DFT results

Q: What does r²SCAN+rVV10 on rescaled PBEsol geometries give for cleavage through a sheet of Cu on Co sites in the (0001) plane of Co [P63/mmc] (4.78 Cu per nm² or 1 per 4 primitive cells of the plane, neutral cell, cut between atomic planes 1.98 Å apart) (remark: not checked against measurements)?
A: The change in rigid work of separation per Cu atom relative to the pure crystal is -0.28 eV, the ideal cleavage strength (rigid separation, estimated at the opening where the PBEsol stress peaks) is 35.1 GPa and the relative change in cohesive strength vs. the pure crystal (estimated at the separation where the PBEsol traction peaks) is -4.9 %.